[r2SCAN meta-GGA] an extra He atom in amorphous MoN, in one cell, at the most stable site, with nearby atoms Mo 2.22, N 2.38, N 2.44, N 2.46, N 2.48, Mo 2.56 Å away, without zero-point energy (remark: not checked against measurements; a learned potential made the glass): lowest solution energy per atom vs. He gas = 0.72 eV
[r²SCAN+rVV10] antipolar o-HfO2 (210) film (Pbca, freestanding, 8 cation layers thick), top and bottom surfaces each with 6 H2O added per 73 Å², Miller indices of the 10.0 × 5.2 × 5.0 Å cell (remark: not checked against measurements): energy with respect to the bulk monoclinic (P21/c) phase and isolated H2O at 0 K = -57.5 meV per cation, relative energy of the parent bulk polymorph, referenced to bulk monoclinic P21/c = 24.0 meV per cation
[LAK on r²SCAN geometries] non-crystalline In-Ga oxide of metal composition In:Ga = 1:2, O atom (bonded to 3 In and 1 Ga; 2.67 Å from the defect) at interstitial H (charge -1; as H on metal; nearest metals Ga at 1.7 Å, In at 1.9 Å, Ga at 3.1 Å, Ga at 3.2 Å and In at 3.2 Å) (remark: such values missed their lab check; a learned potential made the glass; usually not the lowest form at this charge; includes a lasting rearrangement of the glass): oxygen-17 quadrupolar coupling C_Q = -1.43 MHz
[RPBE on r²SCAN geometries] MoN (Pnma), Au migration by the vacancy mechanism, on Mo's site, paired with a vacancy of Mo, axes b < c < a, rich limits set by the pure elements or spontaneous vacancies, ignoring other compounds (remark: the same calculation in r2SCAN missed its lab check; the perfect host can distort, which makes this less sure; a structure wasn't relaxed in its final electronic state; diffusion in real samples may be far faster): Q with thermal equilibrium vacancies (Mo-rich limit) = 2.60 eV, Q with thermal equilibrium vacancies (N-rich limit) = 2.16 eV
[rev-vdW-DF2] sublimation 1/3 Ag3(C8H10F3N2)3(s) → AgC8F3H10N2(g) (C8H10F3N2 has SMILES CC(C)(C)c1cc(C(F)(F)F)[n-]n1), ordered model of a disordered molecular solid, P21/c symmetry, primitive-cell Z = 4 (remark: this method missed its lab check on differences between like compounds; this functional's sublimation energies depend on the pseudopotentials): vibrationless sublimation energy Δ_subE at 0 K = 273.8 kJ/mol, estimated sublimation enthalpy ΔH_sub at 298 K (static ΔE_sub − 2RT) = 268.9 kJ/mol
[HSE06 hybrid DFT] rutile SnO2 (P42/mnm), P on O's site, net spin 0 μB at charge +7 and 1 μB at charge +6, in a metastable form at charge +6 (remark: it has rearranged away from the named sites; one charge is never the lowest (negative U); an unsure charge correction; from an extrapolated curve; such values missed their lab check): reorganisation energy λ for q = +6, starting at the q = +7 equilibrium geometry = 0.61 eV, Huang–Rhys factor on the q = +6 potential energy surface, starting from the q = +7 structure = 23
[r2SCAN meta-GGA] Ti at the Σ7 (321) symmetric tilt boundary with a [-111] tilt axis in fcc iridium, dopant on Ir site, 3.62 dopant atoms/nm² (remark: the solute's site lies off the boundary plane): nearest-neighbor Ti-Ir distance (shortest) = 2.59 Å, Bader charge on the titanium solute = 1.63 e, segregation-induced normal expansion of the grain boundary, relative to the undecorated boundary = 0.03 Å
[r²SCAN+rVV10] acetic acid adsorbed on GaN(10-10), with one F on each top Ga and one H on each top N, coverage 1.01 × 10¹⁴ cm⁻², molecular state: net Bader charge of the adsorbate = 0.02 e, adsorbate-induced shift of the vacuum level = -0.76 eV
[LAK + defect scattering theory] trigonal Cu2Al3 (P-3m1), vacancy–oxygen defect pair (V_Al–O_i), one Al removed from the 2d site (remark: not checked against measurements; only metastable, as the same atoms are lower as a pair): average residual resistivity per at.% over crystal directions, dilute limit = 32.7 μΩ cm per at.%
[optB88-vdW//rev-vdW-DF2] reaction Al(CH3)3* → Al(CH3)2* + CH3* on Al/Sc-terminated Al3Sc(111) precovered with 2.5 (MeCp) per nm², periodic surface cell of 2.03 square nanometres (remark: the same calculation in rev-vdW-DF2 missed its lab check on clean surfaces' barriers; the surface itself rearranges; the layer rearranges into a higher form than its reference, and a lower one may exist; may include a further rebuilding of the surface): forward activation barrier from the adsorbed reactant = 0.56 eV, reverse barrier height, Eb,rev, from products at infinite separation on the surface = 0.51 eV
[PBE0-D3(BJ)//ωB97X-D3(BJ)] protolytic elimination of CH3CHCH2 from Rh(CH2CHCH2)(CO)2 + PH3 to form Rh(PH2)(CO)2 in the gas phase (remark: the same calculation in ωB97M-V missed its lab check on transition metals' reaction enthalpies): molar reaction enthalpy ΔrH at T = 298 K = 64.2 kJ/mol
[LAK on r²SCAN geometries] non-crystalline Ga-Zn oxide of metal composition Ga:Zn = 1:2, O atom (bonded to 1 Ga and 2 Zn; 2.82 Å from the defect) at an O vacancy holding one H (charge +1; as H on metal; the missing O was bonded to 1 Ga and 3 Zn; nearest metals Ga at 1.8 Å, Zn at 2.0 Å, Zn at 2.3 Å, Zn at 3.1 Å and Ga at 3.4 Å) (remark: such values missed their lab check; a learned potential made the glass; includes a lasting rearrangement of the glass): oxygen-17 quadrupolar coupling C_Q = 5.27 MHz